First-principles data

crystal; system; method; remark; result
amorphous HfO2 with 6.7 OH/nm²; reaction O-H* + SiPh(OMe)3 → O-SiPh(OMe)2* + MeOH (SiPh(OMe)3 = trimethoxy(phenyl)silane), surface cell area 1.19 nm²; ωB97M-V//r²SCAN+rVV10; "not checked against measurements; one patch of a glass that a learned potential made"; "reaction energy to the adsorbed products, relative to the separated reactants -1.38 eV; reaction energy from the separated reactants to the separated products -0.73 eV; byproduct desorption energy, E_des 0.65 eV"
surface reaction cyclo[C(CH2CH3)CH2CH2CH2CH](ads) → cyclo[C(CH2CH3)CH2CH2CHCH](ads) + H(ads) on Ir(111); -; r²SCAN+rVV10//rev-vdW-DF2; not checked against measurements; ΔE_rxn (species adsorbed separately) -0.46 eV
the reaction BHF* → BF* + H* on Mo(111); -; RPBE//rev-vdW-DF2; not checked against measurements; ΔE_rxn (species adsorbed separately) -0.22 eV
Langmuir–Hinshelwood reaction between MoNCl2* and H* giving MoNCl* and HCl* on Mo/N-terminated beta-Mo2N(001); -; rev-vdW-DF2; this method puts whole depositions too far uphill; ΔE_rxn (species adsorbed separately) 1.78 eV
4H-SiC(11-20) with all other sites capped by H; "reaction C2H5* → H* + C2H4(g) (β-hydride elimination; the group's β H atom goes to the Si atom that bore the alkyl) at two bonded surface atoms (Si-C2H5 and C-H), 1.07 nm² supercell"; r²SCAN+rVV10; not checked against measurements; "reaction energy ΔE_r to the isolated products 1.52 eV; surface reaction energy excluding product desorption 1.33 eV; E_des (product) 0.20 eV"
pristine (100) surface of TiN; "reaction MoO2Cl2 → MoO2Cl* + Cl* at a full inhibitor layer of pyridine (bound by pyridine → C5H4N* + ½ H2; 4.5 per nm²), surface cell area 1.78 nm²"; optB88-vdW//r²SCAN+rVV10; not checked against measurements; reaction energy to the adsorbed products, relative to the separated reactants -1.53 eV
bare (110) face of tungsten; "reaction [C4H10O3Si]H* + HfCl4 → [C4H10O3Si]HfCl3* + HCl at a full inhibitor layer of butyltrihydroxysilane (bound by Si(nBu)(OH)3 → SiC4H11O3* + ½ H2; 5.4 per nm²), less one molecule per cell,, surface cell area 1.48 nm²"; optB88-vdW//r²SCAN+rVV10; "not checked against measurements; the reference layer relaxed to a lower form; the separated products may be too high"; reaction energy from the separated reactants to the separated products 0.30 eV
elementary step CH3CH2CH3* + * → CH3CH2CH2* + H* on Rh(211); -; r²SCAN+rVV10//rev-vdW-DF2; "not checked against measurements; the slab's lower magnetic state isn't used"; ΔE_rxn (species adsorbed separately) -0.29 eV
fragmentation of Cu(111)-bound BHOC(CF3)(CHC(CF3)(O)) into BH and hexafluoroacetylacetonate (hfac) adsorbates; hfac: hexafluoroacetylacetonate; r²SCAN+rVV10//rev-vdW-DF2; not checked against measurements; ΔE_rxn (species adsorbed separately) 0.94 eV
reaction Ni(Me-amd)2* → Ni(Me-amd)* + Me-amd* on Si-terminated NiSi2(111); Me-amd: N,N'-dimethylacetamidinate; r²SCAN+rVV10//rev-vdW-DF2; this method puts whole depositions too far uphill; ΔE_rxn (species adsorbed separately) -1.12 eV
the reaction CH3NCCH2* → CH3NCCH* + H* on Sc/Si-terminated ScSi(010) (axes c < a < b); -; optB88-vdW//rev-vdW-DF2; not checked against measurements; ΔE_rxn (species adsorbed separately) -0.21 eV
amorphous SiO_x network with stoichiometry x = 1.75 (represented by Si40O70); reaction Si-O + NH3 → Si-NH2 + H-O of one molecule with one Si-O bond, one bond selected for low E_TS, r = 1.63 Å, CN(attacked Si) = 4 O, CN(leaving O) = 2 Si, θ(Si–O–Si) = 137°; r²SCAN on r²SCAN+rVV10 geometries; "the same calculation in r2SCAN+rVV10 missed its lab check on reaction energies; the glass is a bond-switching model"; energy of reaction from the separated gas molecule and glass, negative when energetically favored 0.21 eV
hydroxylated α-cristobalite SiO2(101) with 4.9 single silanols per nm²; "reaction O-SiMe2(NMe2)* + OH → O-SiMe2(OH)* + NMe2 (ligand's substitution by a radical; following O-H* + SiMe2(NMe2)2 → O-SiMe2(NMe2)* + HNMe2; the grafted Si is bonded to one O of the surface), 1.63 nm² supercell"; RPBE//r²SCAN+rVV10; not checked against measurements; reaction energy from separated reactants to separated products -1.91 eV
reaction Ru(C2H5)Cp(CO)2* → Ru(C2H5)(CO)2* + (Cp)* on Ru(10-15); -; rev-vdW-DF2; this method puts whole depositions too far uphill; ΔE_rxn (species adsorbed separately) -1.96 eV
dissociation step *CCCCC → *CCCC + *C on the Si-terminated (10-12) facet of NbSi2; -; optB88-vdW//rev-vdW-DF2; not checked against measurements; ΔE_rxn (species adsorbed separately) -0.50 eV
otherwise clean GaN(11-20); "reaction OH* → O* + H* (decomposition of an adsorbed fragment; the group's H moves to a surface N atom that is three or more bonds from its site, and its O atom bonds to a surface Ga atom that is two bonds from its site) at two bonded surface atoms (Ga-OH and N-H), cell area 1.14 nm²"; r²SCAN+rVV10; not checked against measurements; reaction energy 1.26 eV
RhCl* → Rh* + Cl* step on the mixed Al–Rh-terminated RhAl(110) slab; -; optB88-vdW//rev-vdW-DF2; this method puts whole depositions too far uphill; ΔE_rxn (species adsorbed separately) -0.09 eV
scission of surface-bound CH3C(CH3)NC(CH3)N into surface-bound CH3C(CH3)N and CH3CN on the Co/Si termination of CoSi(100); -; r²SCAN+rVV10//rev-vdW-DF2; "not checked against measurements; the energy of spin polarization is rev-vdW-DF2's; the slab's lower magnetic state isn't used"; ΔE_rxn (species adsorbed separately) -0.47 eV
AlClF2* → AlF2* + Cl* on the Al-terminated Al3Ti(110) surface; -; r²SCAN+rVV10//rev-vdW-DF2; this method puts whole depositions too far uphill; ΔE_rxn (species adsorbed separately) 0.49 eV
scission of surface-bound CH3NH2 into surface-bound CH3 and NH2 on Ni(111); -; RPBE//rev-vdW-DF2; not checked against measurements; ΔE_rxn (species adsorbed separately) 0.31 eV
CH3C(C)CH(a) → CH3CCH(a) + C(a), CoAl(110), Al/Co termination; -; optB88-vdW//rev-vdW-DF2; not checked against measurements; ΔE_rxn (species adsorbed separately) -0.45 eV
borophosphosilicate glass with three B and two P to 14 Si (modelled as Si28B6P4O75); reaction P-O + H2O → P-OH + H-O of one molecule with one P-O bond, at one 1.57 Å bond picked as typical, with the attacked P bonded to 4 O, and the leaving O to 1 P and 1 Si at an angle of 127° to the bond; PBE0-D3(BJ) on r²SCAN+rVV10 geometries; "the same calculation in r2SCAN+rVV10 missed its lab check on reaction energies; the glass is a bond-switching model"; energy of reaction from the separated gas molecule and glass, negative when energetically favored -0.32 eV
amorphous Si36N22C28H54 (SiCN:H, [H] = 39 at.%); reaction Si-N + HCl → Si-Cl + H-N of one molecule with one Si-N bond, for one typical Si–N bond of length 1.77 Å, Si bound to 3 N and 1 C, departing N bound to 3 Si, Si–N–Si angles of 118° and 122° to this bond; rev-vdW-DF2 on r²SCAN+rVV10 geometries; "the same calculation in r2SCAN+rVV10 missed its lab check on reaction energies; the glass is a bond-switching model"; energy of reaction from the separated gas molecule and glass, negative when energetically favored -0.61 eV
surface reaction TaI5* + AlI3* ⟶ AlI4* + TaI4* on the Al-terminated Al3Ta(110) slab; -; optB88-vdW//rev-vdW-DF2; "this method puts whole depositions too far uphill; a bond is so stretched that an adsorbate may be little more than its pieces"; ΔE_rxn (species adsorbed separately) -0.61 eV
the reaction MoI4* + SiCl3* → MoI3* + SiCl3I* on Si-terminated hexagonal MoSi2(10-11); -; RPBE//rev-vdW-DF2; "this method puts whole depositions too far uphill; the surface itself rearranges"; ΔE_rxn (species adsorbed separately) 0.05 eV
Ru(CH3CH(CH2)CH3)F4* → RuF4* + CH3CH(CH2)CH3* on the Al-terminated RuAl(100) surface; -; r²SCAN+rVV10//rev-vdW-DF2; this method puts whole depositions too far uphill; ΔE_rxn (species adsorbed separately) -0.20 eV
Si3N4 glass; reaction Si-N + HCl → Si-Cl + H-N of one molecule with one Si-N bond, representative scissile bond of 1.68 Å, attacked Si center 4-fold coordinated by N, departing N 3-fold by Si, angled 126° and 137° from that bond; r²SCAN+rVV10; "this method missed its lab check on reaction energies; a learned potential made the glass; other bonds change too; the molecule splits at another bond first; the attacked bond doesn't fully break"; energy of reaction from the separated gas molecule and glass, negative when energetically favored 3.54 eV
(111) surface of silicon with one H atop every top-layer Si atom; "etch step (*Si)SiCl3 + Cl2(g) → *SiCl + SiCl4(g) (Cl2 breaking the last Si-Si back bond; once the site has reacted with 2 HCl), 1.15 nm² supercell"; rev-vdW-DF2//r²SCAN+rVV10; not checked against measurements; reaction energy from the separated reactants to the separated products -3.18 eV
*SiBrI → *SiI + *Br on C54-TiSi2(111) (Si-terminated); -; optB88-vdW//rev-vdW-DF2; not checked against measurements; ΔE_rxn (species adsorbed separately) 0.07 eV
clean CoSi2(111) whose top three atomic planes are Si, Co and Si, in that order; reaction SiMe3(NMe2) → SiMe3* + NMe2* (SiMe3(NMe2) = (dimethylamino)trimethylsilane), surface cell area 1.10 nm²; RPBE//r²SCAN+rVV10; not checked against measurements; reaction energy to the adsorbed products, relative to the separated reactants 1.00 eV
TaBr3* → TaBr2* + Br* on the Si-terminated TaSi2(10-12) surface; -; r²SCAN+rVV10//rev-vdW-DF2; "this method puts whole depositions too far uphill; the surface itself rearranges"; ΔE_rxn (species adsorbed separately) -0.03 eV
reaction SiC* → C* + Si* on Al-terminated θ-CuAl2(001); -; optB88-vdW//rev-vdW-DF2; not checked against measurements; ΔE_rxn (species adsorbed separately) -0.38 eV